Computed values

Hg2Zn4S3Te3 [P3m1] by PBEsol0 → theoretical electronic band gap 0.6 eV